| Crystal | Space group | System | Method | Result |
|---|---|---|---|---|
| Zr₂TiV₆Mn₃ | Immm, #71 | uniaxially strained by -1% along [001] | r2SCAN | N(E) within ~0.4 eV of EF 0.974 states/eV per atom; strain energy per atom 0.903 meV/atom; applied uniaxial stress (σ > 0 for tension) -2.244 GPa |
| Ir₄Pt₆Ni₂CuAu₃ | P1, #1 | same cell size and shape as Co₄Pt₆Ni₂CuAu₃ | PBEsol | N(E) within ~0.4 eV of EF 1.101 states/eV per atom |